At the HSE06 level, NbRuPdCu in Pmmm shows a formation energy of -0.3 eV/atom.